formula  symmetry  case  method  result
Lu2PtO2  No. 139  with the lattice vectors of La2PtO2  DFT-HSE06  DOS within ~0.2 eV of EF 0.070 states/eV per atom
rock-salt BaO  Fm-3m  at 8 GPa  DFT (LDA)  cell volume per atom 18.6 Å3/atom
rock-salt MgSe  -  uniaxial ε_[111] = -2.25%, ε⊥ = 0  DFT-PBEsol  energy difference ΔE with respect to the unstrained lattice 4.125 meV atom⁻¹; longitudinal stress in uniaxial tension (+) or compression (−) -2.870 GPa
Mg2AlNO2  No. 36  -  DFT-HSE06  computed smallest valence-to-conduction band gap at the same k-point 4.346 eV